DFT results

| compound | space group | functional | remark | result |
|---|---|---|---|---|
| Ba4HgI5 | Immm, No. 71 | r²SCAN+rVV10 | - | electron effective mass m* 1.90 m_e |
| Al3TiN4 | Pm-3m, No. 221 | r²SCAN | - | J_s 0.037 T; DOS spin polarization at E_F 8 % |
| Y3FeIn2Al3 | P-62m, No. 189 | r²SCAN | - | ρλ along the worst axis 52.7 ×10⁻¹⁶ Ω m² |
| Sc2Ga3Al | P63/mmc | r²SCAN | - | N(E_F) 0.49 per eV per atom |
| Sr4Pt2Zn3 | C2/m, No. 12 | r²SCAN | - | incompressibility 34 GPa |
| hexagonal antiperovskite Ba3SbN | - | r²SCAN+rVV10 | - | electron eff. mass (ab plane) 0.31 m_e; electron mass parallel to the c-axis 1.4 m_e |
| CuCo5O8 | R-3m | r²SCAN | - | mean Cu spin moment together with the spin it induces in its surroundings 1.65 Bohr magnetons |
| CsPrS2 | R-3m, No. 166 | r²SCAN+rVV10 | - | avg. Bader charge (Cs) 0.79 e; avg. Bader charge (Pr) 1.97 e; avg. Bader charge (S) -1.38 e |
| TlSc2PuO8 | Cmmm, No. 65 | r²SCAN | - | electron DOS effective mass 9.6 m_e; effective DOS N_c (T = 300 K) 7.4e+20 cm^-3; energy offset of the next same-spin conduction band 0.06 eV; m_h* 1.3 m_e; m_dh* 1.4 m_e; effective density of states in the valence band at 300 K 4e+19 cm^-3 |
| Cu2PuO2(PO4)2 | C2/m, No. 12 | r²SCAN+U | - | cell volume per atom 13.1 A^3/atom |
| CsLuGeSe3 | P21/m, No. 11 | r²SCAN+rVV10 shifted to the HSE06 gap | - | calculated absorption threshold measured from the band-gap energy 0.15 eV; direct absorption edge (α = 10 μm⁻¹) 2.27 eV; direct contribution to the absorption coefficient at 589 nm 2.4 per μm; ideal solar cell efficiency η (thickness L = 0.5 μm, direct absorption) 25.3 % |
| Sr2Mg2As3 | C2/m, No. 12 | r²SCAN+rVV10 | - | calculated E_g (direct) 0.79 eV |
| Ba4La2Cu7O15 | Cmmm, No. 65 | r²SCAN | - | calculated band-gap energy 0.00 eV |
| RbHg2O2 | P-1, No. 2 | r²SCAN | - | calculated direct band gap with SOC 2.04 eV |
| Sr2CdWO6 | P21/c, No. 14 | r²SCAN | - | elastic modulus c46 -3.4 GPa |
| Tl2AuBr5 | C2/m, No. 12 | r²SCAN+rVV10 shifted to the HSE06 gap | - | zero-frequency electronic refractive index 2.69; electronic dielectric constant 7.23; refractive index at 589 nm 3.13; long-wavelength Δn 0.964; optical anisotropy Δn (589 nm) 1.635; direct absorption edge (α = 1 μm⁻¹) 1.57 eV |
| Ba4Pt2Au5 | P2/m, No. 10 | r²SCAN | - | imaginary part of the dielectric constant due to interband transitions at 3 eV 9.3; imaginary part of the dielectric constant due to interband transitions at 5 eV 5.8 |
| Mg3Pt2Zn4 | P-3m1, No. 164 | r²SCAN | - | unscreened intraband plasma energy 6.88 eV; lowest unscreened intraband plasma energy over electric-field directions 5.86 eV; ħω of the lowest plasmon 13.82 eV; plasmonic figure of merit −ε′/ε″ at 633 nm 1.9; absorptance averaged over the solar spectrum in the opaque limit 27 %; fraction of daylight transmitted by a 10-nm-thick film 53 % |
| LiPbNpCl6 | P-31c, No. 163 | r²SCAN+U | - | V_zz at the Cl nucleus 5.75 ×10²¹ V/m²; Cl-site field-gradient asymmetry parameter 0.82; Cl quadrupolar coupling constant C_Q (absolute value) 11.4 MHz; maximum chlorine nuclear quadrupole resonance (NQR) frequency 6.29 MHz |
| MgAg3Au | Cmcm, No. 63 | r²SCAN | - | ρλ along the worst axis 13.4 ×10⁻¹⁶ Ω m² |
| Sc4RhAu3 | Pmmm | r²SCAN | - | energy width ΔE of the hyperbolic window 0.00 eV; mean imaginary part of the interband dielectric function from 800 to 2500 nm 15 |
| BaPdZrSe3 | P21/m, No. 11 | r²SCAN+rVV10 | - | unscreened plasma frequency 0.54 eV; v_F,rms 2.21 ×10⁵ m/s; interconnect figure of merit ρλ 404 ×10⁻¹⁶ Ω m²; minimum plasma frequency 0.33 eV; ħω_p (max) 0.73 eV; ρλ along the most favorable axis 226 ×10⁻¹⁶ Ω m² |
| ordered ZrSb0.5As0.5 | R3m, No. 160 | r²SCAN | - | As quadrupolar coupling constant C_Q (absolute value) 19.8 MHz; maximum arsenic nuclear quadrupole resonance (NQR) frequency 9.91 MHz |
| Ba2NiSi3 | Fmmm, No. 69 | r²SCAN | - | Ba 5d PDOS at E_F (states/eV/Ba atom) 0.60; Ni 3d PDOS at E_F (states/eV/Ni atom) 0.95; Si 3p PDOS at E_F (states/eV/Si atom) 0.58 |
| UAsTe | P4/nmm | r²SCAN+rVV10 | - | ΔE_f -0.98 eV/atom |
| NdZnAsO | P4/nmm, No. 129 | r²SCAN | - | shear modulus 40.9 GPa; elastic modulus 104 GPa; Poisson ratio (ν) 0.28; density 6.77 g/cm³; bulk modulus of elasticity 76.6 GPa; elastic anisotropy index Aᵁ 0.69 |
| Y3InTe6 | Cmc21 | r²SCAN+rVV10 | - | pressure coefficient of the band gap dE_g/dP -27.6 meV/GPa; calculated bandgap volume deformation potential α_V 1.22 eV; calculated derivative of the smallest direct gap with respect to ln V 2.24 eV; bulk modulus of elasticity 44.3 GPa |
| BaPdZnGe2 | I-4m2, No. 119 | r²SCAN | - | incompressibility 69 GPa |
| Ni4IrCu | C2/m, No. 12 | r²SCAN | - | shear modulus 98.2 GPa; elastic modulus 257 GPa; Poisson ratio (ν) 0.31; density 11.9 g/cm³; bulk modulus of elasticity 227 GPa; elastic anisotropy index Aᵁ 0.91 |
| NiCo3Se8 | C2/m, No. 12 | r²SCAN+rVV10 | - | avg. Bader charge (Ni) 0.46 e; avg. Bader charge (Co) 0.52 e; avg. Bader charge (Se) -0.25 e |
| La3Ni4Sn2 | C2/m, No. 12 | r²SCAN | metallic, and in good metals electrons carry most of the heat | K/μ 3.53; longitudinal sound velocity v_L 3.84 km s⁻¹; transverse sound velocity 1.74 km s⁻¹; Debye velocity 1.96 km s⁻¹; Θ_D 210 K; κ_L,min 0.53 W/mK |
| CrCoAs2 | P-3m1, No. 164 | r²SCAN | - | V_zz at the Cr nucleus -2.59 ×10²¹ V/m²; Cr-site field-gradient asymmetry parameter 0.00; Cr quadrupolar coupling constant C_Q (absolute value) 9.40 MHz; maximum chromium nuclear quadrupole resonance (NQR) frequency 4.70 MHz; V_zz at the Co nucleus 1.70 ×10²¹ V/m²; Co-site field-gradient asymmetry parameter 0.01 |